Boltzmann equation in r2SCAN gives monoclinic YPb2SbO6 (C2/c) a share of the lattice thermal conductivity that is tunnelling between modes at 300 K by the Boltzmann equation in r2SCAN of 33.82 %, a ratio of the best direction's lattice thermal conductivity to the worst's at 300 K by the Boltzmann equation in r2SCAN of 1.25, a lattice thermal conductivity in r2SCAN at 300 K in the worst direction of 1.26 W/(m K), a mean width of the phonons, as a share of their frequency, at 300 K by the Boltzmann equation in r2SCAN of 5.23 % and a mean lattice thermal conductivity at 300 K by the Boltzmann equation in r2SCAN of 1.41 W/(m K).
r2SCAN predicts that orthorhombic BaNb2O6 (barium niobium oxide) (C222_1) has a lattice thermal conductivity in its best direction at 300 K by the Boltzmann equation in r2SCAN of 2.31 W/(m K).
r2SCAN gives rhombohedral Zr2Mn3Ir intermetallic (R-3m) a bulk modulus of 128 GPa.
r2SCAN+rVV10 gives Ba10Bi7Nb3O30 (P-1) a shear modulus of 43 GPa and a Young's modulus of 116 GPa.
r2SCAN+rVV10 predicts that cubic KClO4 (F-43m) has a density of 2.30 g/cm³, an energy above competing phases of 75 meV/atom and a cohesive energy of 3.00 eV/atom. Experiment gives it a density of 2.177 g/cm³ (cubic, 613 K, X-ray density, X-ray powder diffraction).
B3LYP gives triclinic AgCoF6 (silver cobalt fluoride) (P-1) (remark: the magnetic order is undecided) a largest atomic moment of 2.99 μB and a magnetisation of 0.00 T.
r2SCAN predicts that TiMo6Ru (P4/mmm) has a density of 9.71 g/cm³, an energy above competing phases of 233 meV/atom, a cohesive energy of 5.57 eV/atom and a states at Fermi level of 0.81 per eV per atom.
r2SCAN's bands fitted to HSE06's (with spin-orbit coupling) gives triclinic AlInCu2TeS3 (P1) a band gap of the bands used, in HSE06 with spin-orbit coupling of 1.66 eV.